Simulation summary

When CuCaN [#15] is calculated with DFT-r2SCAN, the mean Bader charge (Ca) is 1.46 e, the mean Bader charge (Cu) is 0.18 e and the mean Bader charge (N) is -1.63 e.
We ran r²SCAN+rVV10 on CdBaSbI [#166] and found that its mean Bader charge (Ba) is 1.40 e, its mean Bader charge (Cd) is 0.35 e, its mean Bader charge (Sb) is -1.02 e and its mean Bader charge (I) is -0.74 e.
We ran DFT-r2SCAN on HoGaO3 [Pnma] and found that its mean Bader charge (Ho) is 2.20 e, its mean Bader charge (Ga) is 1.99 e and its mean Bader charge (O) is -1.40 e.
We ran r²SCAN+rVV10 on Tl5Po2Cl [#140] and found that its mean Bader charge (Tl) is 0.39 e, its mean Bader charge (Po) is -0.60 e and its mean Bader charge (Cl) is -0.75 e.
When Al5Co6Sc [#65] is calculated with DFT-r2SCAN, the mean Bader charge (Sc) is 1.44 e, the mean Bader charge (Co) is -1.79 e and the mean Bader charge (Al) is 1.86 e.
When UGaInCl6 [#163] is calculated with r²SCAN+U, the mean Bader charge (In) is 0.86 e, the mean Bader charge (Ga) is 0.77 e, the mean Bader charge (U) is 2.42 e and the mean Bader charge (Cl) is -0.68 e.
We ran DFT-r2SCAN on double hexagonal close-packed Pr and found that its mean Bader charge (Pr) is 0.00 e.
We ran r²SCAN+U on FeLa2TlO6 [#14] and found that its mean Bader charge (Tl) is 1.54 e, its mean Bader charge (La) is 2.16 e, its mean Bader charge (Fe) is 1.91 e and its mean Bader charge (O) is -1.29 e.
When YLaO3 [#5] is calculated with DFT-r2SCAN, the mean Bader charge (La) is 2.09 e, the mean Bader charge (Y) is 2.22 e and the mean Bader charge (O) is -1.44 e.
When C14H18N4 [Pc] is calculated with r²SCAN+rVV10, the mean Bader charge (C) is 0.21 e, the mean Bader charge (H) is 0.06 e and the mean Bader charge (N) is -1.00 e.
When SrCaFeP2O8 [#2] is calculated with r²SCAN+U, the mean Bader charge (Sr) is 1.71 e, the mean Bader charge (Ca) is 1.63 e, the mean Bader charge (Fe) is 1.51 e, the mean Bader charge (P) is 3.86 e and the mean Bader charge (O) is -1.57 e.
When Pr2Rh3Ge5 [Ibam] is calculated with DFT-r2SCAN, the mean Bader charge (Pr) is 1.58 e, the mean Bader charge (Rh) is -0.81 e and the mean Bader charge (Ge) is -0.14 e.
We ran DFT-r2SCAN on Th2BO8P [#14] and found that its mean Bader charge (Th) is 2.90 e, its mean Bader charge (B) is 2.43 e, its mean Bader charge (P) is 3.88 e and its mean Bader charge (O) is -1.51 e.
We ran DFT-r2SCAN on PuCuBaS3 [#63] and found that its mean Bader charge (Ba) is 1.49 e, its mean Bader charge (Cu) is 0.41 e, its mean Bader charge (Pu) is 1.78 e and its mean Bader charge (S) is -1.23 e.
We ran DFT-r2SCAN on Pd2BaSi4 [#139] and found that its mean Bader charge (Ba) is 1.36 e, its mean Bader charge (Pd) is -0.96 e and its mean Bader charge (Si) is 0.14 e.
When GaBaTeO6 [#163] is calculated with DFT-r2SCAN, the mean Bader charge (Ba) is 1.71 e, the mean Bader charge (Ga) is 2.01 e, the mean Bader charge (Te) is 3.43 e and the mean Bader charge (O) is -1.19 e.
When Sr8As5Br [I-4] is calculated with r²SCAN+rVV10, the mean Bader charge (Sr) is 1.39 e, the mean Bader charge (As) is -2.03 e and the mean Bader charge (Br) is -0.92 e.
We ran DFT-r2SCAN on YInP2O8 [#119] and found that its mean Bader charge (Y) is 2.33 e, its mean Bader charge (In) is 2.16 e, its mean Bader charge (P) is 3.88 e and its mean Bader charge (O) is -1.53 e.
We ran r²SCAN+rVV10 on ZrU2Tl2Se6 [#12] and found that its mean Bader charge (Tl) is 0.59 e, its mean Bader charge (U) is 1.83 e, its mean Bader charge (Zr) is 1.96 e and its mean Bader charge (Se) is -1.13 e.
When C26H22CuN4O10 [#2] is calculated with r²SCAN+rVV10, the mean Bader charge (N) is -0.48 e, the mean Bader charge (H) is 0.14 e, the mean Bader charge (Cu) is 1.22 e, the mean Bader charge (C) is 0.27 e and the mean Bader charge (O) is -0.94 e.
When Suzuki phase CdNa6Cl8 is calculated with DFT-r2SCAN, the mean Bader charge (Na) is 0.88 e, the mean Bader charge (Cd) is 1.21 e and the mean Bader charge (Cl) is -0.81 e.
We ran DFT-r2SCAN on InCu3S4 [#121] and found that its mean Bader charge (Cu) is 0.62 e, its mean Bader charge (In) is 1.31 e and its mean Bader charge (S) is -0.79 e.
We ran r²SCAN+U on PuNa2RbF6 [#146] and found that its mean Bader charge (Rb) is 0.90 e, its mean Bader charge (Na) is 0.90 e, its mean Bader charge (Pu) is 2.28 e and its mean Bader charge (F) is -0.83 e.
We ran DFT-r2SCAN on U2O2Te [#139] and found that its mean Bader charge (U) is 1.98 e, its mean Bader charge (O) is -1.36 e and its mean Bader charge (Te) is -1.25 e.
When Cr3PbS5 [#12] is calculated with DFT-r2SCAN, the mean Bader charge (Pb) is 0.70 e, the mean Bader charge (Cr) is 1.39 e and the mean Bader charge (S) is -0.97 e.
We ran DFT-r2SCAN on Fe5Ta [#216] and found that its mean Bader charge (Ta) is 1.05 e and its mean Bader charge (Fe) is -0.21 e.
We ran r²SCAN+rVV10 on C7H7Br [#4] and found that its mean Bader charge (C) is -0.03 e, its mean Bader charge (H) is 0.06 e and its mean Bader charge (Br) is -0.20 e.
When TiCaO3 [#99] is calculated with DFT-r2SCAN, the mean Bader charge (Ca) is 1.63 e, the mean Bader charge (Ti) is 2.32 e and the mean Bader charge (O) is -1.32 e.
When SnRb3Sb3 [#8] is calculated with r²SCAN+rVV10, the mean Bader charge (Rb) is 0.73 e, the mean Bader charge (Sn) is -0.06 e and the mean Bader charge (Sb) is -0.71 e.
When BiTl2RbBr6 [#146] is calculated with r²SCAN+rVV10, the mean Bader charge (Rb) is 0.85 e, the mean Bader charge (Tl) is 0.70 e, the mean Bader charge (Bi) is 1.55 e and the mean Bader charge (Br) is -0.63 e.
When AlMnSc [#38] is calculated with DFT-r2SCAN, the mean Bader charge (Sc) is 1.41 e, the mean Bader charge (Mn) is -0.90 e and the mean Bader charge (Al) is -0.51 e.
We ran DFT-r2SCAN on Mn4SrS8 [#166] and found that its mean Bader charge (Sr) is 1.59 e, its mean Bader charge (Mn) is 1.35 e and its mean Bader charge (S) is -0.87 e.